Task: estimate the PET-OMAD-S+D3(BJ) (machine-learned potential) result for a 2D sheet of ZrNBr (in-plane strain: +1%, biaxial).
Answer: strain energy 2.631 meV per atom and avg. in-plane σ_2D (tension > 0) 2.212 N/m

Q: What does DFT (PBEsol) give for HgZnSe2 (P3m1, #156) ((10-10) biaxial strain, ε_∥ = +1.6%, ε_⊥ = 0)?
A: The strain energy is 4.855 meV per atom and the mean biaxial stress (tension positive) is 1.937 GPa.

Q: What does PET-OMAD-S+D3(BJ) (machine-learned potential) give for Sc5Al2N7 (R-3m, #166) (+1.5% [11-20] uniaxial strain)?
A: The strain energy is 2.706 meV per atom and the σ (uniaxial, tension positive) is 5.753 GPa.

Q: What does EAM (force field) give for TiTaCo6 (P4/mmm, #123) ((100)-plane biaxial strain: +4.5%)?
A: The strain energy is 20.46 meV per atom and the mean biaxial stress (tension positive) is 5.040 GPa.

Task: estimate the CHGNet 0.3.0 (machine-learned potential) result for RuCoNi (P21/m) (+1.5% biaxial strain in the (100) plane).
Answer: strain energy 3.342 meV per atom and mean biaxial stress (tension positive) 3.071 GPa

Task: estimate the HSE06 hybrid DFT result for GeScSb3S7 (P3m1, #156) (-3% axial strain along [0001] at fixed cross-section) (remark: doubtful: it includes the strain energy of another functional's geometry).
Answer: strain energy 3.689 meV per atom

Task: estimate the PET-OMat-S (machine-learned potential) result for CuZnSe2 (R3m, #160) ((0001)-plane biaxial strain: +2%).
Answer: strain energy 5.587 meV per atom and mean biaxial stress (tension positive) 2.033 GPa

Q: What does CHGNet 0.3.0 (machine-learned potential) give for B1 ZnO ([110]–[001] shear strain: +1.5%)?
A: The strain energy is 0.472 meV per atom and the shear stress τ is 0.950 GPa.

Q: What does PET-MAD-S 1.6 (machine-learned potential) give for Ca3PbF8 (Cmmm, #65) ((001) biaxial strain, ε_∥ = +3%, ε_⊥ = 0)?
A: The strain energy is 13.90 meV per atom and the mean biaxial stress (tension positive) is 4.826 GPa.

Q: What does PET-MAD-S 1.6 (machine-learned potential) give for Ca2ZnN2 (I4/mmm, #139) ((001)-plane biaxial strain: +1.6%)?
A: The strain energy is 4.179 meV per atom and the mean biaxial stress (tension positive) is 2.525 GPa.

Q: What does DFT (PBEsol) give for B1 LiCl (+1.6% [001] uniaxial strain)?
A: The strain energy is 0.571 meV per atom and the σ (uniaxial, tension positive) is 0.790 GPa.

Q: What does DFT (PBEsol) give for GeSi7 (Amm2) (+1% uniaxial strain along [001])?
A: The strain energy is 0.743 meV per atom and the σ (uniaxial, tension positive) is 1.186 GPa.

Task: estimate the DFT (PBE) result for GeSiS4 (I-4, #82) (+2.4% [110] uniaxial strain).
Answer: strain energy 1.012 meV per atom and σ (uniaxial, tension positive) 0.558 GPa

Q: What does Tersoff (force field) give for GeSi2 (C2/m, #12) ((001)-plane biaxial strain: +3%)?
A: The strain energy is 19.03 meV per atom and the mean biaxial stress (tension positive) is 4.704 GPa.

Q: What does PET-MAD-S 1.6 (machine-learned potential) give for ScInN2 (R-3m, #166) (-3% [0001] uniaxial strain)?
A: The strain energy is 11.78 meV per atom and the σ (uniaxial, tension positive) is -10.56 GPa.

Q: What does PET-OMAD-S (machine-learned potential) give for K2S3 (Cmc2_1, #36) ((001)-plane biaxial strain: -1.5%)?
A: The strain energy is 1.700 meV per atom and the mean biaxial stress (tension positive) is -0.689 GPa.

Task: estimate the MACE-MPA-0 (machine-learned potential) result for Hf2ZrTiO8 (P-42m, #111) (-3% [110] uniaxial strain).
Answer: strain energy -0.223 meV per atom and σ (uniaxial, tension positive) -0.060 GPa

Q: What does MACE-MPA-0 (machine-learned potential) give for TaN (P-62m, #189) (-1.6% [0001] uniaxial strain)?
A: The strain energy is 3.316 meV per atom and the σ (uniaxial, tension positive) is -5.971 GPa.

Q: What does MACE-MPA-0 (machine-learned potential) give for Zr3CN2 (C2/m, #12) ([001]–[010] shear strain: +1.8%)?
A: The strain energy is 2.027 meV per atom and the shear stress τ is 2.887 GPa.

Task: estimate the PET-OMat-S (machine-learned potential) result for NiSi (Pmmn, #59) ((001)-plane biaxial strain: -0.75%).
Answer: strain energy 1.250 meV per atom and mean biaxial stress (tension positive) -2.326 GPa

Task: estimate the DFT (PBE) result for Sc6InN7 (Immm, #71) (-4.5% axial strain along [010] at fixed cross-section) (remark: doubtful).
Answer: strain energy 32.07 meV per atom

Task: estimate the PET-MAD-S 1.6 (machine-learned potential) result for ScInGa2O6 (P-3m1, #164) ((0001)-plane biaxial strain: -2%).
Answer: strain energy 9.727 meV per atom and mean biaxial stress (tension positive) -7.194 GPa

Task: estimate the PET-OMAD-S (machine-learned potential) result for beta-Ge3N4 (P6_3/m, #176) ((0001)-plane biaxial strain: +3%).
Answer: strain energy 26.73 meV per atom and mean biaxial stress (tension positive) 11.09 GPa

Task: estimate the GFN1-xTB (tight binding) result for In2AlP2As (P3m1) (-3% biaxial strain in the (0001) plane).
Answer: strain energy 17.12 meV per atom and mean biaxial stress (tension positive) -3.826 GPa

Q: What does DFT (PBEsol) give for K2TaNbO6 (Amm2, #38) ((001)-plane biaxial strain: +1.5%)?
A: The strain energy is 6.996 meV per atom and the mean biaxial stress (tension positive) is 6.098 GPa.

Task: estimate the revPBE+D3(BJ) result for Cu2ZnSnS4 (I-42m) (+1.6% uniaxial strain along [001], other dimensions held).
Answer: strain energy 1.524 meV per atom and σ (uniaxial, tension positive) 1.591 GPa

Q: What does r2SCAN meta-GGA give for anatase-type ZrO2 (+3% [001] uniaxial strain)?
A: The strain energy is 4.901 meV per atom and the σ (uniaxial, tension positive) is 3.919 GPa.

Task: estimate the CHGNet 0.3.0+D3(BJ) (machine-learned potential) result for BiSbTe3 (R3m, #160) ((0001)-plane biaxial strain: -0.75%).
Answer: strain energy 0.210 meV per atom and mean biaxial stress (tension positive) -0.131 GPa

Q: What does PET-OMat-S (machine-learned potential) give for GaFeO3 (R-3, #148) (-1.5% [1-100] uniaxial strain)?
A: The strain energy is 1.790 meV per atom and the σ (uniaxial, tension positive) is -3.683 GPa.

Task: estimate the PET-OMat-S (machine-learned potential) result for Pt6GeSi2 (P-6, #174) ((0001)-plane biaxial strain: +1.5%).
Answer: strain energy 4.940 meV per atom and mean biaxial stress (tension positive) 3.310 GPa

Task: estimate the SevenNet-0 (machine-learned potential) result for Ag3PS4 (Pmn2_1, #31) ((001)-plane biaxial strain: +1.2%).
Answer: strain energy 1.885 meV per atom and mean biaxial stress (tension positive) 0.642 GPa

Task: estimate the SevenNet-l3i5 (machine-learned potential) result for YScGaN3 (P3m1, #156) ((0001)-plane biaxial strain: -2.4%).
Answer: strain energy 16.92 meV per atom and mean biaxial stress (tension positive) -9.572 GPa